compound; case; method; result
O-deficient, Ba-doped monoclinic HfO2 (P21/c), 3.12% of cation sites holding Ba and 1.56% of O sites empty for charge neutrality; film constrained in plane to the (001) net of the polar phase, biaxially strained by -1%, own lowest-energy orientation, alloy modeled by one Hf31BaO63 SQS; r2SCAN+rVV10; "volume per cation site 33.86 Å³; mean in-plane stress (positive if tensile) -5.0 GPa"
HCHO* → CH2* + O* on the Si-terminated (10-11) surface of hexagonal MoSi2; -; rev-vdW-DF2; "C-O distance in the transition state (breaking bond) 2.15 Å; magnitude of the transition state's imaginary frequency (rigid slab) 397 cm-1; net Bader charge on the adsorbate in the transition state -1.77 e; zero-point correction to the forward barrier -0.09 eV"